Task: estimate the r2SCAN+rVV10 result for the hexagonal cobalt(10-10)/hexagonal copper(I) iodide (10-10) interface.
Answer: shortest distance across 2.40 Å and interface dipole -0.185 eV

Q: What does r2SCAN+rVV10 give for a bilayer with tungsten disulfide on top of antimony telluride?
A: The binding energy is 15.8 meV/Å², the spacing is 3.52 Å and the interface dipole is 0.0424 eV.

Task: estimate the r2SCAN+rVV10 result for chalcopyrite MgSiAs2.
Answer: bulk modulus 67 GPa

Task: estimate the r2SCAN+rVV10 result for the YPd3(100)/Cu2ZnGeTe4(001) interface.
Answer: shortest distance across 2.34 Å and interface dipole -0.352 eV

Q: What does r2SCAN+rVV10 give for the lead(100)/copper diselenide (010) interface?
A: The work of separation is 0.766 J/m², the shortest distance across is 2.91 Å and the contact potential is -1.37 eV.

Q: What does r2SCAN+rVV10 with HSE06 band edges give for the InGaAs2(112) [zincblende (110)]/barium stannate (110) interface, lattice match 3?
A: The valence offset (film less substrate) is 3.14 eV and the conduction offset (film less substrate) is 1.12 eV.

Task: estimate the r2SCAN+rVV10 result for the LaCuO3(01-12)/Nb5N6(10-10) interface.
Answer: work of separation 6.48 J/m², shortest distance across 1.85 Å and contact potential 2.38 eV

Task: estimate the r2SCAN+rVV10 result for the dinickel silicide (001)/titanium nitride (100) interface.
Answer: work of separation 2.28 J/m², shortest distance across 1.85 Å and contact potential 1.74 eV